Simulation summary

FePt2Ni5 (Cmmm), neutral oxygen in an interstitial position (O_i), 32-site supercell / r²SCAN / largest shift of a host atom 0.175 Å
Pd2Te3 (P-3m1), neutral native tellurium interstitial (Te_i), 30-site supercell / r²SCAN / largest shift of a host atom 2.444 Å
TaMoCo5Al (Amm2), neutral hydrogen in an interstitial position (H_i), 32-site supercell / r²SCAN (remark: doubtful) / largest shift of a host atom 0.132 Å
Hf3Zr3NiSb2 (P31m), neutral nickel on the hafnium site (Ni_Hf), 27-site supercell / r²SCAN / largest shift of a host atom 0.124 Å